According to BEEF-vdW, Zr2SnSSe5 [Cm] (-0.8% biaxial strain in the (001) plane) has a V/N of 28 A^3/atom.

At the GGA-PBEsol level, LiCa2AgCl6 [R3] (at 2 GPa) shows a V/N of 22 A^3/atom.